Calculated properties

compound & symmetry & system & method & result \\
\hline
Cu2SiSe3 & Cc & - & HSE06 hybrid DFT & theoretical direct gap E$_{g}$^dir 1.46 eV; theoretical band gap with SOC 1.42 eV \\
Hf3V2Ge3 & P63/mcm & (0001) surface & r2SCAN meta-GGA & work function 3.8 eV \\